DFT results

r2SCAN+rVV10 gives the removal of one surface atom as RuCl(g) on Ru(0001), with a quarter layer of O in hcp hollows (2×2), after adsorbing 7.9 Cl per nm² (1.01 nm² cell) (remark: not checked against measurements; an upper bound) an E$_{rem}$, lowest value among the sites found, any ligands sourced from the surface of 6.51 eV.
transition-state theory on HSE06-D3(BJ)//r2SCAN+rVV10 predicts that the etch step (*O)2Si(OH)2 + HF(g) → (*O)SiF(OH)2 + *OH (HF breaking the Si-O back bond, with a neighbouring group of the surface as the proton's relay) on hydroxylated α-quartz SiO$_{2}$(0001) surface with a geminal silanol density of 9.7 OH/nm² (1.44 nm² surface cell) (remark: r2SCAN+rVV10 missed its lab check on barriers; a higher saddle may lie on the way) has a common logarithm of the reaction frequency per free site in s⁻¹ at 25 °C, gas supplied at 1 Torr of -21.0, a common logarithm of the reaction frequency per free site in s⁻¹ at 250 °C, gas supplied at 1 Torr of -11.2, a common logarithm of the reaction frequency per free site in s⁻¹ at 600 °C, gas supplied at 1 Torr of -5.9, a log10 k$_{ads}$→TS (s⁻¹) at 25 °C, adsorbed state as reactant of -19.5, a log10 k$_{ads}$→TS (s⁻¹) at 250 °C, adsorbed state as reactant of -6.0 and a log10 k$_{ads}$→TS (s⁻¹) at 600 °C, adsorbed state as reactant of 1.2.
B2GP-PLYP-D3(BJ)//ωB97X-D3(BJ) gives the gas-phase dissociative ionization e⁻ + Si(OH)(OEt)2 → Si(OEt)2⁺ + OH + 2 e⁻ (remark: not checked against measurements) a thermochemical threshold E$_{th}$(0 K) of 11.59 eV.
LAK on r2SCAN geometries gives a Ga atom (bonded to 4 O at 1.82 to 1.90 Å) in amorphous In-Ga-Zn oxide (In:Ga:Zn = 2:1:1) (defect-free, quenched sample 5) (remark: such values missed their lab check; a learned potential made the glass) a ⁷¹Ga quadrupolar coupling constant C_Q of 19.9 MHz.